Cu2ZnB2S5 in C2221; DFT (r2SCAN); magnetic moment per atom: 0.0 μB per atom
Na<sub>2</sub>GeO<sub>3</sub> in C2/m, No. 12; DFT (r2SCAN); magnetic moment per atom: 0.0 μB per atom
2H-MoTe<sub>2</sub>; r2SCAN+D4; magnetic moment per atom: 0.0 μB per atom
RuTa<sub>2</sub>B<sub>2</sub> in P4/mbm, No. 127; DFT (r2SCAN); magnetic moment per atom: 0.0 μB per atom